Calculated properties

Task: estimate the r2SCAN+rVV10 result for orthorhombic ordered Ra2Ge0.5Si0.5Se4 (space group Pmc2_1).
Answer: ρ_calc 6.18 g/cm³, energy above the convex hull of competing phases 13 meV per atom and cohesive energy E_c 4.26 eV/atom

Q: What does r2SCAN give for orthorhombic BaPd4P2 (space group Cmmm)?
A: The ρ_calc is 7.72 g/cm³, the energy above the convex hull of competing phases is 31 meV per atom, the cohesive energy E_c is 4.35 eV/atom and the density of states at the Fermi level is 0.62 per eV per atom.